DFT results

HISS run on CoPtNi6 [P-6m2] finished: total magnetic moment per atom = 0.97 μ_B/atom
hybrid DFT (HSE06) run on Zr10CrW [P-1], +0.8% isotropic strain within the (001) plane finished: N(E) within ~0.4 eV of EF = 0.987 states/eV per atom